Simulation summary

crystal  symmetry  case  method  remark  result
cubic GaAs  F4̄3m  Ge substituting for As at the As core of a 30° Shockley partial, Burgers vector 1/6⟨112⟩, line along ⟨110⟩, glide plane (111), core structure: glide set, with its core atoms paired along the line, one defect per 16.0 Å of line  HSE06 on r2SCAN geometries  not checked against measurements  equilibrium charge state q at the dislocation core for EF = E_VBM + Eg/2 -1 e; ground-state charge of the defect in bulk material away from the dislocation, EF at the middle of the band gap -1 e
4H-SiC  P6₃mc  complex formed by N replacing C and a Si-site vacancy (N_C–V_Si), hk pair with h on the C sublattice and k on the Si sublattice, net magnetic moment 1 μB when the charge is 0 and 2 μB when it is -1  r2SCAN + one-dimensional multiphonon theory with HSE06 coupling  may be a broken-symmetry spin state; other routes probably dominate; depends on where the coupling is taken; such values missed their lab check badly, and real capture can be far faster  hole-capture cross section of the -1 charge state at 300 K, direct multiphonon process 1.3e-18 cm²
reaction SiF* → F* + Si* on Si-terminated ZrSi2(021) (axes c < a < b)  -  -  rev-vdW-DF2  -  breaking F-Si bond distance at the TS 2.22 angstrom; modulus of the imaginary harmonic frequency of the transition structure on a rigid slab 147 cm⁻¹; total net Bader charge of the adsorbed species in the TS geometry -0.63 e; ΔE_ZPE‡ for the forward reaction -0.03 eV
boundary diffusion of C along the commensurate (coincidence) Cu(111)/3C-SiC(111) interface, Si termination  -  13:9 supercell match, relative rotation 13.9°, with the strain (-1.4% and -1.4%) applied to SiC  r2SCAN meta-GGA  this method missed its lab check; an idealized interface  Arrhenius activation energy for diffusion along [1̄01], including any point-defect formation term 0.88 eV; Arrhenius activation energy for diffusion along [12̄1], including any point-defect formation term 0.88 eV; change in diffusion activation energy from bulk to boundary (direction of lowest activation energy) -0.27 eV; Qgb,min − Q_bulk + E_seg -0.75 eV
orthorhombic Co₂Si  Pnma  site-exchange disorder, long-range order 0.51, with 1 for full order and 0 for random, initialized ferromagnetically, frozen ions, averaged over crystal directions  LDA + Kubo-Greenwood on PBEsol geometries  not checked against measurements; may be somewhat high, as the method gives the perfect crystal a resistivity too; unreliable and perhaps mostly an artifact, as the method gives even the perfect crystal a sizable resistivity; the host has few or slow carriers, so it may be off severalfold; any ferromagnetism of this host is weak, and may not be real; a cell changed shape, which a film might not allow  spin-up residual resistivity (spin parallel to the initial moments) 240 μΩ-cm; spin-down residual resistivity (spin antiparallel to the initial moments) 290 μΩ-cm
tetragonal HfSiO₄  I4₁/amd  complex formed by Al replacing Si and antisite Si on the Hf sublattice (Al_Si–Si_Hf), charge -1, atom: Al with 4 O at 1.74 to 1.78 Å, part of the defect  HSE06 ΔSCF on r2SCAN geometries  such values missed their lab check, which had only other elements  ΔEB(Al 2p) relative to Al_Si (q = -1) 0.70 eV
amorphous In-Ga-O with In:Ga = 1:1  -  O atom (bonded to 2 In and 1 Ga; to 3 In and 1 Ga without the defect; 3.09 Å from the defect) at an O vacancy (charge +2; the missing O was bonded to 1 In and 2 Ga; nearest metals Ga at 1.8 Å, Ga at 2.3 Å, In at 2.5 Å, In at 3.1 Å and In at 3.4 Å)  r2SCAN meta-GGA  such values missed their lab check; a learned potential made the glass  ¹⁷O NMR quadrupolar coupling parameter C_Q 4.74 MHz; quadrupolar asymmetry parameter ηQ 0.55
uncovered GaN(101̄0)  -  band of the antisymmetric Ga-N stretch of N bonded to three Ga and Hf (the 2nd highest in wavenumber of 3 such; 2 modes per cell) at the reacting site after the step Hf(NMe2)4 → Hf(NMe2)3* + NMe2*, supercell cross-section 1.0 nm²  DFT (PBEsol)  the product may have lower forms  intensity-weighted harmonic frequency ΣI_iω_i/ΣI_i 590 cm⁻¹
S-doped AlAs (F-43m, 6.8×10²⁰ cm⁻³, 3.12% of As sites substituted)  -  neutral dopants on a regular lattice, r2SCAN cell of the dopant-free crystal, SOC off  r2SCAN meta-GGA  the same calculation in HSE06 missed its lab check  EF − EV 2.138 eV; electron Drude effective mass 0.417 m_0; unscreened plasma energy ħω_p 1.50 eV
a single S adatom on monolayer WSe2  -  -  rev-vdW-DF2  the same calculation in r2SCAN+rVV10 missed its lab check on barriers; the search for paths was incomplete; a saddle lies slightly off the traced path; assumes that the spin changes freely along the path  hopping barrier along the easiest diffusion direction 1.153 eV
2H-WS₂ (P63/mmc) substitutionally doped with antimony to 3.7×10²⁰ cm⁻³ (1% of the sulfur sites)  -  periodically doped bulk layered solid, neutral dopants, cell held at the pristine r2SCAN+rVV10 size and shape, no spin-orbit interaction  r2SCAN on r2SCAN+rVV10 geometries  not checked against measurements  energy of the conduction-band valley at fractional position 0.25 along the K→H line relative to the conduction-band minimum, undoped host 0.169 eV; shift on doping of the conduction valley located 0.25 of the way from K to H relative to the conduction band minimum 0.017 eV
gas-phase oxidative addition Ir(hfac)(CO) + CH₄ → IrH(hfac)(CH₃)(CO)  -  hfac: hexafluoroacetylacetonate  transition-state theory with Eckart tunneling on PW6B95-D3(BJ)//ωB97X-D3(BJ)  the same calculation in ωB97M-V missed its lab check on rates; in ωB97M-V at 300 °C it's limited by collisions, so only an upper bound; overstated, as the saddle lies below the reactants; may be far slower at low pressure  common logarithm of the high-pressure limiting rate coefficient in cm³ molecule⁻¹ s⁻¹ at 100 °C -9.3; common logarithm of the high-pressure limiting rate coefficient in cm³ molecule⁻¹ s⁻¹ at 200 °C -9.2; common logarithm of the high-pressure limiting rate coefficient in cm³ molecule⁻¹ s⁻¹ at 300 °C -9.2; common logarithm of the high-pressure limiting rate coefficient in cm³ molecule⁻¹ s⁻¹ at 400 °C -9.1
amorphous GeS2  -  reaction Ge-S + HCl → Ge-Cl + H-S of one molecule with one Ge-S bond, at one 2.35 Å bond picked for a low transition state, with the attacked Ge bonded to 2 S, and the leaving S to 2 Ge at an angle of 83° to the bond, before the molecule comes  r2SCAN+rVV10  a learned potential made the glass  Bader atomic charge Q of the attacked germanium centre 0.88 e; Bader charge on the leaving S atom -0.76 e
gas-phase abstraction Mo(PhMe)2 + OH → Mo(cyclo[C(CH2)CHCHCHCHCH])(PhMe) + H2O  -  -  ωB97M-V//ωB97X-D3(BJ)  this method missed its lab check on activation energies  Δ‡H at 298 K (doublet PES, referenced to separated reactants) -96.2 kJ mol⁻¹
freestanding (011)-oriented Hf₀.₅Zr₀.₅O₂ thin film 6 cation layers thick, cut from the ferroelectric orthorhombic Pca2_1 phase  -  polar axis along c, alternating Hf and Zr planes, 3 H₂O adsorbed on each surface and 1 H⁺ transferred from the positive to the negative surface per 37 Å² cell  HSE06 on r2SCAN+rVV10 geometries  not checked against measurements; the bare film is only metastable; some molecules are loosely bound and turn easily; sensitive to the arrangement of H  ionization energy shift with respect to the bare film (referenced to the bulk band edge, average of both faces) -0.28 eV
H interface diffusion at the Cu(111) ∥ TaN(0001) CSL interface (WC-type TaN, N termination)  -  4:3 supercell match, relative rotation 30°, with the strain (-0.6% and -0.6%) applied to TaN  DFT (PBEsol)  the same calculation in r2SCAN missed its lab check; an idealized interface  Arrhenius activation energy for diffusion along [1̄01], including any point-defect formation term 0.81 eV; Arrhenius activation energy for diffusion along [12̄1], including any point-defect formation term 0.81 eV; change in diffusion activation energy from bulk to boundary (direction of lowest activation energy) 0.41 eV; Qgb,min − Q_bulk + E_seg -0.02 eV
aqueous reaction in which HF breaks the Ge-Ge bond of the Ge model cluster Ge(GeH₃)(OH)₂-GeH₃  -  6 additional explicit water molecules, 1 M etchant, associative mechanism  ωB97M-V/C-PCM//B3LYP-D4  this method missed its lab check  G_rel of the reactant complex (RC) at 25 °C, with the infinitely separated reactants set to zero 13.3 kJ mol⁻¹; activation free energy from the separated reactants to the first transition state (Ge–F bond formation) at 25 °C 74.4 kJ mol⁻¹; relative free energy ΔG of the adduct IM1 at 25 °C (separated reactants taken as zero) 50.6 kJ mol⁻¹; G(TS2) − G(separated reactants) for the Ge–Ge bond-breaking step at 25 °C 130.8 kJ mol⁻¹; ΔG of the second intermediate vs. separated reactants (bond broken, new group bound to the center, 25 °C) 129.7 kJ mol⁻¹; ΔGPC relative to isolated reactants (T = 25 °C) -4.2 kJ mol⁻¹
CH3 adsorbed on Mo(321) precovered with 7.2 Cl per nm²  -  1.11 nm² cell  RPBE//rev-vdW-DF2  the same calculation in rev-vdW-DF2 missed its lab check on clean surfaces  adsorption energy E_ads (negative = bound) -1.62 eV; adsorption energy penalty vs. the clean surface (positive = weaker binding) 0.72 eV
wurtzite AlN  -  Cr replacing Al (Cr_Al), charge -1, spin 2, about C3v symmetry, nucleus: Al with 4 N at 1.85 to 1.91 Å, 3.08 Å from the atom with the most spin, mean of 3 alike  r2SCAN on HSE06 geometries  the isotropic part lacks core polarization  isotropic hyperfine parameter a for ²⁷Al 2.43 MHz; ²⁷Al anisotropic hyperfine constant b (A∥ = a + 2b) 0.65 MHz
thermal ALD of Mo5Si3 on Si-terminated Mo5Si3(110) from MoH2Cp2, then SiHCl3, then H2  -  doses: 10 Pa for 2 s then 100 Pa for 10 s then 100 Pa for 10 s, with 5 s purges  a mean-field microkinetic model on rev-vdW-DF2 (worse than guessing on published processes)  this model missed its lab check; the model has no sink for the precursor's carbon, so any that stays limits growth; some by-products' volatility is assumed; no growth of Mo5Si3, with solid MoC favoured; that may be false, as this functional puts deposition too far uphill  net Mo loading per cycle at T = 300 °C 0.00 atoms/nm²; net Si loading per cycle at T = 300 °C 0.0090 atoms/nm²; net Mo loading per cycle at T = 400 °C 0.00 atoms/nm²; net Si loading per cycle at T = 400 °C 0.00 atoms/nm²
Nb_Ta in a-Ta₄N  -  averaged over the different sites  PBEsol on r2SCAN geometries  not checked against measurements; a learned potential made the glass  substitutional defect formation energy (bulk Nb and bulk Ta reservoirs) -0.01 eV
otherwise saturated H/Si(001)-(2×1) surface  -  reaction Sb(CH3)3(g) → Sb(CH3)2* + CH3* (dissociative adsorption) at the two atoms of one dimer (bare Si and bare Si), slab area 2.36 nm² per cell  r2SCAN+rVV10  so low a frequency is only rough  lower bound on the magnitude of the unstable-mode frequency at the transition state 55 cm⁻¹
2H-WSe₂ (P63/mmc) substitutionally doped with bromine to 6.7×10²⁰ cm⁻³ (2.08% of the selenium sites)  -  periodically doped bulk layered solid, neutral dopants, cell held at the pristine r2SCAN+rVV10 size and shape, no spin-orbit interaction  r2SCAN on r2SCAN+rVV10 geometries  not checked against measurements  energy of the conduction-band valley at fractional position 0.25 along the K→H line relative to the conduction-band minimum, undoped host 0.255 eV; shift on doping of the conduction valley located 0.25 of the way from K to H relative to the conduction band minimum 0.072 eV; K valley depth below the valence band maximum (undoped host) 0.225 eV; doping-induced change in the K valence valley depth beneath the valence band top -0.007 eV
monoclinic Ga₂O₃  -  complex formed by Ca replacing Ga and Ti replacing Ga (Ca_Ga–Ti_Ga), charge +1, spin 1/2, on the Ga site with 6 O at a mean 2.00 Å and the Ga site with 6 O at a mean 2.00 Å, about C1 symmetry, nucleus: Ga with 6 O at 1.93 to 2.07 Å, 2.07 Å from the atom with the most spin  HSE06 hybrid DFT  the isotropic part lacks core polarization  ⁶⁹Ga principal hyperfine coupling constant (smallest in magnitude) -42.9 MHz; gallium-69 hyperfine parameter along the principal axis of second-strongest coupling -43.7 MHz; principal value of A(⁶⁹Ga) with the greatest magnitude -45.0 MHz